DD-PBE0 on HSE06 geometries gives a defect pair of a substitutional zinc impurity and a substitutional nitrogen impurity in diamond cubic Si (charge 0, spin 1/2, about Cs symmetry, nucleus: Si with 4 Si at 2.36 to 2.38 Å, 2.36 Å from the atom with the most spin, mean of 2 alike) (remark: the isotropic part lacks core polarization) an isotropic hyperfine constant a(²⁹Si) of -10.7 MHz and an A_dip(²⁹Si) (A∥ = A_iso + 2A_dip) of -5.43 MHz.